Calculated properties

a-O₀.₅₇₁₄In₀.₁₄₂₉Ga₀.₁₄₂₉Zn₀.₁₄₂₉, Ag interstitial (Agᵢ)
functional: HSE06
remark: this method missed its lab check; a learned potential made the glass; often inside a band
SD of vertical charge transition level from E_VBM across defect sites (q: +2 → +3): 0.30 eV
SD of vertical charge transition level from E_VBM across defect sites (q: +1 → +2): 0.11 eV

Al40O60 glass, Li-on-Al substitution
functional: HSE06
remark: this method missed its lab check; a learned potential made the glass
SD of vertical charge transition level from E_VBM across defect sites (q: -1 → -2): 0.48 eV

amorphous Hf2Si2O5N2, Pt on Si's site
functional: HSE06
remark: this method missed its lab check in oxides; a learned potential made the glass
SD of vertical charge transition level from E_VBM across defect sites (q: +1 → 0): 1.13 eV
SD of vertical charge transition level from E_VBM across defect sites (q: 0 → -1): 0.42 eV
SD of vertical charge transition level from E_VBM across defect sites (q: -1 → 0): 0.32 eV
SD of vertical charge transition level from E_VBM across defect sites (q: -1 → -2): 0.40 eV
SD of vertical charge transition level from E_VBM across defect sites (q: -2 → -1): 0.45 eV
SD of vertical charge transition level from E_VBM across defect sites (q: -3 → -2): 0.62 eV

Al18.18O63.64Zr18.18 glass, S-on-O substitution
functional: HSE06
remark: this method missed its lab check; a learned potential made the glass; only 3 of 6 sites gave a value
SD of vertical charge transition level from E_VBM across defect sites (q: +2 → +1): 0.34 eV